Calculated properties

When TiAl7 [Fm-3m] is calculated with OFR2, the V/N is 15.8 Å³ per atom.